Task: estimate the optB88-vdW result for a monoclinic CsAuSe2S(001) slab in C2/c (film 7.0 angstroms in thickness).
Answer: CBM depth below vacuum 3.29 eV